DFT results

An Al dopant on a Zn site (AlZn) in Cu₆ZnO₈ (Fm-3m, cubic) (site fraction 1/4) was studied in r2SCAN, where its DOS within ~0.4 eV of EF equals 0.443 states/eV per atom.
A neutral Ge vacancy (next to 2 Si and 2 Sn) in Sn5Ge2Si5 (P1) (24-atom cell) was studied in HSE06, where its calculated energy gap between occupied and unoccupied states equals 0.000 eV.
A 2D sheet of InSbGeTe₄ (R3m, rhombohedral) (2 layers thick) was studied in LDA, where its cleaving energy equals 0.3 J/m².
Within r²SCAN+rVV10, a neutral Se monovacancy (VSe) in KCrSeTe (R3m, rhombohedral) (28-atom host supercell) is found to have a total spin moment ms of the cell of 23 μ_B and a maximum local spin moment of 3.528 μ_B.
A 2D sheet of ZrSn₂SSe₅ (Cm, monoclinic) (1-layer) was studied in r²SCAN+D3(BJ), where its ΔHf equals -0.7 eV per atom.
CdHgS₂(1 0 0) (P-4m2, tetragonal) (film 18.6 angstroms in thickness) was studied in PBEsol, where its CBM depth below vacuum equals 5.1 eV.
A Pd dopant on a Pt site (PdPt) in MgScPtCu (F-43m, cubic) (site fraction 1/8) was studied in r²SCAN+rVV10, where its DOS within ~0.4 eV of EF equals 0.534 states/eV per atom.
Within PET-OMat-S (machine-learned potential), a Pt dopant on a Cu site (PtCu) in Ag₃Cu (P-6m2, hexagonal) (site fraction 1/9) is found to have a substitutional energy of -0.5 eV.
The (111) surface of Sr2RuH6 (Fm-3m) (13.0 Å film) was studied in rVV10 (remark: doubtful: it includes the strain energy of another functional's geometry), where its specific surface energy equals 0.6 J/m².
VCoGe (Pnma, orthorhombic) was studied in HSE12s, where its calculated Eg equals 0.0 eV.
Within PBEsol, Cu₂GeS₂Se(0 1 0) (Imm2, orthorhombic) (film 5.6 angstroms in thickness) is found to have a calculated Eg of 0.3 eV.
Neutral Ag on the In site (AgIn) (site 1 of 2) in AgIn (P6/mmm, hexagonal) (in the indium-rich limit, using a cell of 36 atoms) was studied in PET-OMat-S (machine-learned potential), where its formation energy equals 0.3 eV.
Within HSE06, the (100) surface of RhCo2 (P4/nmm) (3.9 Å film) is found to have a DOS within ~0.2 eV of EF of 0.403 states/eV per atom, a degree of spin polarisation around EF of -28.13 % and a maximum local spin moment of 2.329 μ_B.
Within HISS, InGa₂As₃(1 1 0) (C222₁, orthorhombic) (film 5.5 angstroms in thickness) is found to have a calculated Eg of 1.7 eV.
Within BLYP, MoCu (P4/mmm, tetragonal) is found to have a DOS within ~0.2 eV of EF of 0.691 states/eV per atom and a Fermi velocity averaged over the Fermi surface of 5.754 10⁵ m/s.
A neutral O interstitial in Rh2MoO6 (P42/mnm) (36-atom cell) was studied in r2SCAN, where its DOS within ~0.4 eV of EF equals 0.296 states/eV per atom.
AgAsO3 (R-3) was studied in HISS, where its calculated smallest direct gap equals 2.972 eV.
CaRh₂Al₂(1 0 0) (P4/nmm, tetragonal) (film 4.3 angstroms in thickness) was studied in TASK, where its DOS within ~0.2 eV of EF equals 0.539 states/eV per atom.
Within HSEsol, the (110) surface of RuSbP (Pmn21) (10.6 Å film) is found to have a work function φ of 4.7 eV.
RbNa₂AsCl₆ (R-3, rhombohedral) was studied in AM05 (remark: doubtful: it includes the strain energy of another functional's geometry), where its ΔHf equals -1.4 eV per atom.
Within r²SCAN+rVV10, a neutral Cr vacancy in CrZr2TaC4 (Cmmm) (32-atom cell) is found to have a DOS within ~0.4 eV of EF of 0.227 states/eV per atom, a degree of spin polarisation around EF of 28.58 %, a total spin moment ms of the cell of 5.154 μ_B and a maximum local spin moment of 2.406 μ_B.
Ag₂CuSnSe₄(1 0 0) (I-4, tetragonal) (film 8.8 angstroms in thickness) was studied in r²SCAN+D3(BJ), where its DOS within ~0.2 eV of EF equals 0.499 states/eV per atom.
An Al dopant on a Zn site (AlZn) in zinc peroxide (Pa-3, cubic) (site fraction 1/16) was studied in PET-OMat-S (machine-learned potential), where its substitutional energy equals -3.5 eV.
A Cu dopant on a Rh site (CuRh) in MnRhP (P31m, trigonal) (site fraction 1/9) was studied in HSE06, where its DOS within ~0.4 eV of EF equals 0.329 states/eV per atom, its degree of spin polarisation around EF equals -12.35 %, its total spin moment ms of the cell equals 31.79 μ_B and its maximum local spin moment equals 3.945 μ_B.